crystal, symmetry, case, functional, remark, ⁹¹Zr anisotropic hyperfine coupling constant b (A∥ = a + 2b) [MHz]
monoclinic ZrO2, P21/c, "Si on Zr's site next to Y on Zr's site, charge 0, spin 1/2, about C1 symmetry, nucleus: Zr with 7 O at 2.03 to 2.28 Å, 4.24 Å from the atom with the most spin", PBEsol on HSE06 geometries, "a lower, rearranged state exists; the isotropic part lacks core polarization", -6.95